Computed values

Formula; Space group; System; Functional; Remark; Result
V_O with H and F added, near the amorphous Al2O3/amorphous InGaZnO4 interface; -; d_int = 5.1 Å (in a-Al2O3, from interface #1); HSE; "one site in one model; a nearby site is lower; a lower state of another sort isn't counted; a lower structure may be missing; not checked against measurements"; "Eb (>0 bound, free-atom H and F reference), q = +2 conserved 8.85 eV; ΔEb (positive if bound) vs. free H and F atoms, EF = Ev of amorphous InGaZnO4 8.85 eV; binding energy of one H and one F atom with respect to free atoms, positive for bound, Fermi level at the middle of the amorphous InGaZnO4 band gap 8.85 eV; Eb(H + F), free-atom reference, positive if bound, EF at EC(amorphous InGaZnO4) 8.85 eV"
amorphous In-Ga-Zn-O (In:Ga:Zn = 10:1:1); -; "O atom (bonded to 2 In and 1 Ga; 2.91 Å from the defect) at an O vacancy holding one H (charge -1; as H on metal; the missing O was bonded to 3 In; nearest metals In at 1.8 Å, In at 2.2 Å, In at 2.2 Å, In at 2.9 Å and In at 3.6 Å)"; r²SCAN; "such values missed their lab check; a learned potential made the glass; it may ionize in a larger cell; metals trap two of the electrons, and in HSE06 such forms are almost never as stable as charge +1"; "¹⁷O quadrupole coupling constant (C_Q) 4.18 MHz; quadrupolar asymmetry parameter ηQ 0.28"
hydroxylated rutile SnO2(110), with 4.7 terminal OH and 4.7 bridging OH per nm²; -; "reaction O-Sn(OMe)3* + H2O → O-Sn(OH)(OMe)2* + MeOH (co-reactant's ligand exchange; following O-H* + Sn(OMe)4 → O-Sn(OMe)3* + MeOH; the grafted Sn is bonded to one O and one OH of the surface), cell area 1.29 nm²"; r²SCAN+rVV10; "sensitive to the slab's thickness; the starting surface has a lower form; charges from the smooth valence density"; "Bader atomic charge on the reacting Sn centre at the saddle point 2.50 e; Bader atomic charge on the reacting H centre at the saddle point 0.64 e"
amorphous In-Ga-Zn-O (In:Ga:Zn = 1:1:2); -; "Zn atom (neighbours O at 1.96 and 2.01 Å; H at 1.63 Å; nearest metal Zn at 2.64 Å; 1.63 Å from the defect) at an O vacancy with one H 2.1 Å away (charge 0; as H on metal; the missing O was bonded to 1 In, 1 Ga and 2 Zn; the metals nearest to the vacant site are Zn at 1.6 Å, Zn at 1.9 Å, In at 2.2 Å, Ga at 3.0 Å and Ga at 3.5 Å)"; HSE06 on r²SCAN geometries; "not checked against measurements; a learned potential made the glass; it may ionize in a larger cell; the isotropic part lacks core polarization; this form is never the stable one in HSE06"; "isotropic HFCC of ⁶⁷Zn 182 MHz; ⁶⁷Zn hyperfine coupling Axx (smallest-magnitude principal value) 169 MHz; principal ⁶⁷Zn hyperfine coupling constant of intermediate magnitude 169 MHz; largest-magnitude ⁶⁷Zn A-tensor principal component 206 MHz"
bromellite (beryllium monoxide); -; beryllium vacancy adjacent to boron replacing beryllium, ground-state configuration in each charge state; DD-r²SCAN; not checked against measurements; "defect relaxation volume in charge state +1 at EF = E_VBM 0.5 Å^3; ΔV_rel (q = +1, EF = EC) 8.6 Å^3; rate of change of the formation energy with equibiaxial tensile strain in (001), charge +1, Fermi level at the top of the valence band 51 meV/%; strain derivative of the defect formation energy for uniaxial stress along [100] (tensile strain positive), charge state +1, EF at the VBM, minimum over defect orientations -6 meV/%; maximum strain derivative of the defect formation energy over orientations, uniaxial tension along [100], charge state +1, Fermi level at the VBM 39 meV/%"
hydrogen interstitial (H_i) in a-In-Al-Zn-O with In:Al:Zn = 3:1:2; -; charge 0, hydroxyl O bonded to Zn at 2.02 Å and In at 2.31 and 2.43 Å, next O at 1.8 Å from H; r²SCAN; a learned potential made the glass; "O–H bond distance 0.974 Å; Bader atomic charge of H 0.57 e"
amorphous In-Ga-Zn-O (In:Ga:Zn = 2:1:3); -; Ga atom (bonded to 4 O at 1.84 to 1.91 Å), sample 3, generated by quenching, no defect introduced; r²SCAN with semicore states; "such values missed their lab check; a learned potential made the glass"; ⁷¹Ga NMR quadrupolar coupling parameter C_Q 14.7 MHz
a free-standing (100) film of 6 cation layers cut from cubic (Fm-3m) HfO2; -; with 1 H2O taken up on each face per 25 Å² cell; HSE06 on r²SCAN+rVV10 geometries; "not checked against measurements; the film left that phase as it relaxed, and what it became depends on the search; sensitive to the arrangement of H"; absolute vacuum-level difference between the two surfaces 0.00 eV
aluminium nitride (AlN); -; sulfur replacing nitrogen adjacent to hafnium replacing aluminum, charge +1, spin 1/2, about Cs symmetry, nucleus: N with 3 Al at 1.86 to 1.88 Å and 1 Hf at 2.11 Å, 2.11 Å from the atom with the most spin; HSE; -; "¹⁴N A-tensor eigenvalue of smallest magnitude 3.15 MHz; principal component of A(¹⁴N) with the second-largest magnitude -3.18 MHz; ¹⁴N hyperfine A-tensor eigenvalue with the largest absolute value -3.46 MHz; core-polarization contribution to the ¹⁴N isotropic hyperfine coupling constant -1.28 MHz"
amorphous-phase Ga2O3; -; O atom (bonded to 3 Ga at 1.77 to 1.95 Å), sample 8, generated by quenching, no defect introduced; LAK on r²SCAN geometries; "such values missed their lab check; a learned potential made the glass"; ¹⁷O quadrupole coupling constant (C_Q) 5.05 MHz
*CH3NH → *CH3 + *NH on the Al-terminated (10-11) facet of Ni2Al3; -; -; r²SCAN+rVV10//rev-vdW-DF2; not checked against measurements; ΔE_rxn (species adsorbed separately) -0.85 eV
H_i in a-InGaZnO4 (quench rate 3 K/ps); -; N = 168 atoms, sample 2; HSE06 (relaxed in HSE06) + transition-state theory with r²SCAN prefactors; "a learned potential made the glass; the activation energy is too high, to judge by measurements"; log D0 (base 10, D0 in cm²/s) from the Arrhenius relation D = D0 exp(-Ea/kT), q = +1, 100 to 400 °C -1.1
exchange reaction WBr5(g) + SiCl4(g) → WBr4Cl(g) + SiBrCl3(g); -; -; ωB97X-D3(BJ); -; "entropy change of the reaction at 298 K and 1 bar 13.7 J/(mol K); zero-point vibrational energy contribution to the heat of reaction -0.1 kJ/mol"
hydroxylated monoclinic ZrO2(-111), with 4.5 bridging OH per nm²; -; "Br atom (bonded to Hf; one of 2 alike) of intact adsorbed HfBr4, coverage 0.75 per nm²"; r²SCAN+rVV10; a bond of the surface opens; "Br–Hf bond length 2.54 Å; vertical position with respect to the top non-H surface atom prior to adsorption 3.8 Å"
anatase TiO2(001) hydroxylated to 4.7 terminal OH groups/nm²; -; "C atom (bonded to 3 H and N; one of 4 alike) of intact adsorbed SiMe2(NMe2)2, at a coverage of 0.78/nm²"; HSE06 ΔSCF on r²SCAN+rVV10 geometries; "not checked against measurements; the real surface's full reconstruction is left out; at best metastable, as a reacted form is lower"; C 1s photoemission peak shift on the binding-energy scale, taking C coordinated to 3 H and one N in vapor-phase SiMe2(NMe2)2 as zero -0.48 eV
cubic nickel disilicide (NiSi2); Fm-3m; Cr impurity, chemical potentials bounded by the elemental phases or spontaneous vacancy formation, competing compounds not considered; r²SCAN; not checked against measurements; "Ni-rich equilibrium activation enthalpy of interstitial diffusion, with its most stable site as the zero of energy 5.11 eV; Si-rich equilibrium activation enthalpy of interstitial diffusion, with its most stable site as the zero of energy 5.16 eV"